r2SCAN gives a (101)-oriented slab of GaPt$_{3}$ (~9 Å thick) a vacuum work function of 5.16 eV.

PBEsol gives CoSn$_{4}$(110) surface (space group Ccce) (10.9-Å-thick slab) a vacuum work function of 4.23 eV.

r²SCAN+SOC predicts that HfSc$_{5}$Zn$_{6}$(010) surface (space group Cmmm) (20.9-Å-thick slab) has a vacuum work function of 3.88 eV.

optB88-vdW predicts that BaPt$_{4}$Si$_{4}$(001) surface (space group I4/m) (9.2-Å-thick slab) has a vacuum work function of 4.23 eV.